[Ga(C₃H₆NO₃)(H₂O)₄]2+ in water, octahedral, singlet, ligand bound by 1 amine N and 1 carboxyl O, protonated at alcohol O; ligand, in any protonation state: L-serinate by B3LYP-D4/C-PCM with no outer waters => bond length from Ga to the ligand's carboxyl O 1.940 Å, bond length from Ga to the ligand's amine N 2.045 Å, shortest bond length from Ga to water 2.018 Å, longest bond length from Ga to water 2.039 Å
gaseous Ni(CO)(PF3), name: carbonyl(trifluorophosphine)nickel by ωB97X-D3(BJ) => Ni-C distance 1.771 Å, Ni-P distance 2.058 Å, C-Ni-P angle 138 degrees
bare amorphous InGaZnO4, Ta atom (in C8H24N4Ta; bonded to 4 N, and to O of the surface) of the adsorbed product of the step Ta(NMe2)5 → Ta(NMe2)4* + NMe2*, coverage 0.86 per nm² by r2SCAN on r2SCAN+rVV10 geometries (remark: one small patch, and a learned potential made the glass; the product may have lower forms) => Bader charge of Ta (ground state) 2.61 e, Bader charge of Ta (with the core hole, counting its charge) 2.35 e, adsorbate's gain of Bader electrons with the core hole (which overstates the charge transfer) 0.33
a-In–Ga–Zn–O with cation ratio In:Ga:Zn = 5:1:3, Zn atom (bonded to 4 O at 1.94 to 2.06 Å), defect-free, quenched sample 4 by LAK on r2SCAN geometries (remark: such values missed their lab check; a learned potential made the glass) => quadrupole coupling C_Q of ⁶⁷Zn 22.1 MHz